Computed values

bare Ir(111), surface Ir atom (bonded to 9 Ir, and to Si of the adsorbate; 0.1 Å above the adsorbate-free surface's top heavy atom; one of 2 alike) beside reacted SiH2I2 (split into SiH (on Ir), H (on Ir) and 2 × I (on Ir)), coverage 0.98 per nm²
functional: PBEsol ΔSCF on r²SCAN+rVV10 geometries
remark: its lab check passed, but had no case like this; other products may be lower
core-level Ir 4f7/2 binding energy (from the Fermi level, calibrated to one measured line): 60.38 eV
core-level Ir 4f7/2 binding-energy shift (relative to the substrate's own line): -0.42 eV